RhMg3Y [Cmcm] was studied in r2SCAN meta-GGA, where its formation enthalpy equals -0.16 eV atom⁻¹. Fe3Zr2Ge (20-23) [P63/mmc] was studied in r2SCAN meta-GGA, where its surface energy per unit area equals 2.27 J m-2. ZrHf4N4 [I4/m] was studied in r2SCAN meta-GGA, where its formation enthalpy equals -1.75 eV atom⁻¹. Ni3Er4Si [Pmm2] was studied in r2SCAN meta-GGA (remark: 4f moments left out), where its net magnetic moment μ equals 0.00 μ_B/atom.